DFT results

Calculations on a surface Ir atom (bonded to 9 Ir, and to Ta of the adsorbate; 0.1 Å above the adsorbate-free surface's top heavy atom) beside intact adsorbed TaF5 on clean Ir(111) surface (coverage 0.98 × 10¹⁴ cm⁻²) with RPBE ΔSCF on r²SCAN+rVV10 geometries (remark: its lab check passed, but had no case like this) yield an Ir 4f7/2 binding energy (referenced to the Fermi level, calibrated to one measured line) of 60.28 eV and an Ir 4f7/2 core-level shift with respect to the substrate line of -0.53 eV.